First-principles data

Compound; Theory; Remark; Result
scission of surface-bound Mo(C2H5)Cl3 into surface-bound MoCl3 and C2H5 on Mo(110); harmonic transition-state theory on optB88-vdW//rev-vdW-DF2; "the same calculation in rev-vdW-DF2 missed its lab check on barriers; a bond is so stretched that an adsorbate may be little more than its pieces; only an estimate, as no saddle converged"; "log10 k_fwd (s⁻¹) at 200 °C 10.1; log10 k_fwd (s⁻¹) at 300 °C 10.7; log10 k_fwd (s⁻¹) at 400 °C 11.1"
scission of surface-bound RuH(PF2) into surface-bound RuH and PF2 on Ru(0001); harmonic transition-state theory on optB88-vdW//rev-vdW-DF2; the same calculation in rev-vdW-DF2 missed its lab check on barriers; "log10 k_fwd (s⁻¹) at 200 °C 8.2; log10 k_fwd (s⁻¹) at 300 °C 9.0; log10 k_fwd (s⁻¹) at 400 °C 9.6; log10 of the backward rate constant in site⁻¹ s⁻¹ at 300 °C and unit coverages 10.4"